## Au3TaTe4 (P-43m)
r2SCAN+rVV10 results
ρ: 8.88 g/cm³
signed distance to the hull of all other phases (positive above): 5 meV/atom
E_coh: 3.92 eV/atom

## ScBH (R-3m)
DFT-r2SCAN results
ρ: 3.34 g/cm³
signed distance to the hull of all other phases (positive above): 56 meV/atom
E_coh: 4.95 eV/atom
density of states at the Fermi energy: 0.28 per eV per atom

## PbMoO4 (Pmn21)
DFT-r2SCAN results
ρ: 6.15 g/cm³
E_coh: 5.21 eV/atom
experimental value: PbMoO4 (I41/a): density 6.95 g/cm³ (X-ray density)

## PaRuSn (C2/m)
DFT-r2SCAN results
ρ: 10.77 g/cm³
signed distance to the hull of all other phases (positive above): -46 meV/atom
E_coh: 5.89 eV/atom
density of states at the Fermi energy: 0.08 per eV per atom

## Cs3BeI5 (I4/mcm)
r2SCAN+rVV10 results
ρ: 4.35 g/cm³
signed distance to the hull of all other phases (positive above): 0 meV/atom
E_coh: 2.95 eV/atom

## CaGaAlSi2 (P3m1)
DFT-r2SCAN results
ρ: 3.06 g/cm³
E_coh: 3.88 eV/atom
density of states at the Fermi energy: 0.118 per eV per atom

## KNbO3 (R3)
DFT-r2SCAN results
ρ: 4.00 g/cm³
signed distance to the hull of all other phases (positive above): 59 meV/atom
E_coh: 5.88 eV/atom
experimental value: KNbO3 (Amm2): density 4.59 g/cm³ (298 K)

## KAuTe (P63/mmc)
r2SCAN+rVV10 results
ρ: 6.64 g/cm³
signed distance to the hull of all other phases (positive above): -46 meV/atom
E_coh: 3.14 eV/atom
density of states at the Fermi energy: 0.02 per eV per atom

## RbHTe (P63mc)
DFT-r2SCAN results
ρ: 3.15 g/cm³
E_coh: 2.40 eV/atom

## SrPbS2 (R-3m)
vdW-DF-cx results
ρ: 5.61 g/cm³

## Ca3Sb (P63/m)
DFT-r2SCAN results
ρ: 2.83 g/cm³
signed distance to the hull of all other phases (positive above): 157 meV/atom
density of states at the Fermi energy: 0.46 per eV per atom

## ScIn (P4/mmm)
DFT (LDA) results
ρ: 6.40 g/cm³
density of states at the Fermi energy: 0.96 per eV per atom

## IrZn (P-6m2)
DFT-r2SCAN results
ρ: 15.46 g/cm³
signed distance to the hull of all other phases (positive above): 20 meV/atom
E_coh: 4.52 eV/atom
density of states at the Fermi energy: 0.37 per eV per atom

## InTaS2 (P-6m2)
DFT-r2SCAN results
ρ: 7.14 g/cm³
signed distance to the hull of all other phases (positive above): -36 meV/atom
E_coh: 5.07 eV/atom
density of states at the Fermi energy: 0.34 per eV per atom

## LaAgCdP2 (P3m1)
DFT-r2SCAN results
ρ: 6.21 g/cm³
signed distance to the hull of all other phases (positive above): -22 meV/atom
E_coh: 3.77 eV/atom

## NaB5C (I4/mmm)
DFT-r2SCAN results
ρ: 2.21 g/cm³
signed distance to the hull of all other phases (positive above): 15 meV/atom
E_coh: 5.84 eV/atom

## Hg3SbS4Cl (R3m)
r2SCAN+rVV10 results
ρ: 6.18 g/cm³
signed distance to the hull of all other phases (positive above): 55 meV/atom
E_coh: 2.41 eV/atom

## Li2Mo3Ir15 (Cmcm)
DFT-PBEsol results
ρ: 19.05 g/cm³
density of states at the Fermi energy: 0.71 per eV per atom

## Mo5Ge3 (I4/mcm)
DFT-r2SCAN results
ρ: 9.64 g/cm³
signed distance to the hull of all other phases (positive above): 47 meV/atom
E_coh: 5.08 eV/atom
density of states at the Fermi energy: 0.53 per eV per atom

## BaTaNbO6 (Pmc21)
DFT-PBEsol results
ρ: 6.84 g/cm³

## Si17N21 (C2/m)
DFT-r2SCAN results
ρ: 3.01 g/cm³
signed distance to the hull of all other phases (positive above): 68 meV/atom
E_coh: 5.91 eV/atom

## K4PdH4Te (P4/mmm)
DFT-r2SCAN results
ρ: 2.45 g/cm³
signed distance to the hull of all other phases (positive above): 5 meV/atom
E_coh: 2.52 eV/atom

## Zn2P2Se6 (R-3)
r2SCAN+rVV10 results
ρ: 4.86 g/cm³
signed distance to the hull of all other phases (positive above): -14 meV/atom
E_coh: 3.05 eV/atom

## ZrCl (P-3m1)
optB86b-vdW results
ρ: 4.79 g/cm³
signed distance to the hull of all other phases (positive above): 50 meV/atom
density of states at the Fermi energy: 0.70 per eV per atom